DFT results

When Au incorporated on the Ga sublattice (AuGa) in GaN (charge +1, spin 3/2, about C3v symmetry, nucleus: N with 4 Ga at 1.93 to 1.96 Å, 4.93 Å from the atom with the most spin, mean of 6 alike) is calculated with HSE06, the ¹⁴N principal hyperfine coupling constant (smallest in magnitude) is 0.45 MHz, the ¹⁴N A-tensor eigenvalue of intermediate magnitude is 0.46 MHz, the ¹⁴N HFC tensor principal value of greatest magnitude is 2.08 MHz and the core contribution to A<sub>iso</sub>(¹⁴N) is -0.50 MHz. When Fe on Al's site in wurtzite AlN (P63mc) (charge -1, spin 2, about Cs symmetry, nucleus: N with 3 Al at 1.84 to 1.85 Å and 1 Fe at 2.04 Å, 2.04 Å from the atom with the most spin, mean of 2 alike) is calculated with HSE06, the ¹⁴N principal hyperfine coupling constant (smallest in magnitude) is 1.04 MHz, the ¹⁴N A-tensor eigenvalue of intermediate magnitude is 1.66 MHz, the ¹⁴N HFC tensor principal value of greatest magnitude is 2.69 MHz and the core contribution to A<sub>iso</sub>(¹⁴N) is -0.56 MHz. We ran HSE06 on Hf on Zr's site next to N on O's site in monoclinic ZrO2 (P21/c) (charge +2, spin 1/2, on the O site with 3 Zr at a mean 2.09 Å, about C1 symmetry, nucleus: N with 1 O at 1.38 Å, 1 Zr at 2.16 Å and 1 Hf at 2.24 Å, part of the defect and with the most spin) and found that its ¹⁴N principal hyperfine coupling constant (smallest in magnitude) is -5.62 MHz, its ¹⁴N A-tensor eigenvalue of intermediate magnitude is -8.37 MHz, its ¹⁴N HFC tensor principal value of greatest magnitude is 113 MHz and its core contribution to A<sub>iso</sub>(¹⁴N) is -39.9 MHz. We ran HSE06 on the Al–Si complex (AlB–SiB) in h-BN (P6<sub>3</sub>/mmc) (at the measured lattice, charge 0, spin 1/2, about C1 symmetry, nucleus: N with 1 B at 1.41 Å, 1 Si at 1.68 Å and 1 Al at 1.75 Å, 1.68 Å from the atom with the most spin) and found that its ¹⁴N principal hyperfine coupling constant (smallest in magnitude) is 8.81 MHz, its ¹⁴N A-tensor eigenvalue of intermediate magnitude is 9.17 MHz, its ¹⁴N HFC tensor principal value of greatest magnitude is 24.4 MHz and its core contribution to A<sub>iso</sub>(¹⁴N) is -4.75 MHz.